Simulation summary

LAK run on V2AlC MAX phase (P63/mmc, no. 194), O at the C position, substituted fraction x = 1/8 (remark: doubtful: it includes the strain energy of another functional's geometry) finished: substitution energy = -1.92 eV
rVV10 run on TiPt2S5Se (P3m1, no. 156), I at the Se position, substituted fraction x = 1/4 finished: substitution energy = -0.11 eV
r2SCAN+D3(BJ)-ATM run on CdZn3O4 (Pmn21, no. 31), Cu at the Cd position, substituted fraction x = 1/4 finished: substitution energy = 1.79 eV
DFT-HSE06 run on Zr3Ta2Ge3 (P63/mcm, no. 193), Mn at the Zr position, substituted fraction x = 1/12 finished: substitution energy = 1.52 eV
DFT-r2SCAN run on La2PtCu3Al4 (C222, no. 21), Sn at the Al position (site 2 of 3), substituted fraction x = 1/12 finished: substitution energy = -0.20 eV
r2SCAN+rVV10 run on Mg3Cd3Zn2Se8 (P-4, no. 81), Sb at the Cd position (site 2 of 2), substituted fraction x = 1/6 finished: substitution energy = 3.18 eV
r2SCAN+D3(BJ) run on CdZn3Se3Te (R3m, no. 160), Ag at the Cd position, substituted fraction x = 1/4 finished: substitution energy = 1.75 eV
rev-vdW-DF2 run on Pt4GaSn (P4/mmm, no. 123), Cd at the Ga position, substituted fraction x = 1/4 (remark: doubtful: it includes the strain energy of another functional's geometry) finished: substitution energy = 2.01 eV
optB88-vdW run on Ga4Al4AsSb7 (Cm), Ge substituting for Al (site 4 of 4), 1 in 12 (remark: doubtful: it includes the strain energy of another functional's geometry) finished: substitution energy = 1.23 eV
SOGGA11 run on Ta2WSnS8 (P1, no. 1), N at the S position (site 4 of 8), substituted fraction x = 1/16 (remark: doubtful: it includes the strain energy of another functional's geometry) finished: substitution energy = 0.36 eV
DFT-HSE06 run on monoclinic AlNbO4, Hf at the Al position, substituted fraction x = 1/6 finished: substitution energy = 0.12 eV
DFT-PBEsol run on AuCu2GeTe4 (I-42m), S substituting for Te, 1 in 16 finished: substitution energy = -0.24 eV
DFT-r2SCAN run on Hg7Se2Te5 (P1, no. 1), Sb at the Hg position (site 5 of 7), substituted fraction x = 1/14 finished: substitution energy = 1.34 eV
DFT-r2SCAN run on In2Ga2PAs3 (P-4m2, no. 115), Pb at the Ga position, substituted fraction x = 1/8 (remark: doubtful) finished: substitution energy = 1.57 eV
HSE06+D3(BJ) run on HfZr2TiTe8 (P2/m, no. 10), Sb at the Te position (next to 1 Ti and 2 Zr), substituted fraction x = 1/16 (remark: doubtful: it includes the strain energy of another functional's geometry) finished: substitution energy = 1.33 eV
DFT-r2SCAN run on chalcopyrite ZnSnP2, Ta at the Zn position, substituted fraction x = 1/8 finished: substitution energy = 1.95 eV
DFT-r2SCAN run on LaPS (Pnma, no. 62), Sb at the P position, substituted fraction x = 1/8 finished: substitution energy = 0.54 eV
DFT-PBEsol run on Ti4GaSn (P-6m2, no. 187), Al at the Ga position, substituted fraction x = 1/6 finished: substitution energy = 0.32 eV
r2SCAN+SOC run on Pd3Cu3In2 (Pmmm, no. 47), Sn at the In position, substituted fraction x = 1/8 (remark: doubtful: it includes the strain energy of another functional's geometry) finished: substitution energy = 0.30 eV
DFT (LDA) run on tetragonal VIr, Ta at the vanadium position, substituted fraction x = 1/16 (remark: doubtful: it includes the strain energy of another functional's geometry) finished: substitution energy = -0.19 eV
optB88-vdW run on TaVMo6 (P4/mmm, no. 123), Hf at the Ta position, substituted fraction x = 1/4 (remark: doubtful: it includes the strain energy of another functional's geometry) finished: substitution energy = 0.14 eV
r2SCAN+rVV10 run on Ti3Cr3CN5 (P3m1, no. 156), B at the N position (site 1 of 5), substituted fraction x = 1/20 (remark: not the ground state) finished: substitution energy = 2.81 eV
DFT (LDA) run on GeO2 (Pnma), In substituting for Ge, 1 in 8 (remark: doubtful: it includes the strain energy of another functional's geometry) finished: substitution energy = 3.04 eV
MACE-MPA-0 (machine-learned potential) run on CaAgCu4 (F-43m, no. 216), Hf at the Ca position, substituted fraction x = 1/4 finished: substitution energy = 0.02 eV